DFT results

Mg2SeI2 (space group R-3m, no. 166), sheet, 2L / r2SCAN+rVV10 / hole conductivity effective mass (directional harmonic mean): 0.512 m_0
chalcopyrite AgGaS2 (space group I-42d, no. 122), substitutional P impurity at the Ag site (P_Ag), sublattice concentration 1/10 / r2SCAN meta-GGA / substitutional energy: 2.76 eV
intermetallic Sr2CaPt7Al2 (space group R-3m, no. 166) / DFT (PBEsol) / bulk elastic modulus: 135 GPa
intermetallic Pt6AgSn (space group P4/mmm, no. 123), substitutional Li impurity at the Ag site (Li_Ag), sublattice concentration 1/4 / DFT (PBEsol) / DOS within ~0.4 eV of EF: 0.815 states/eV per atom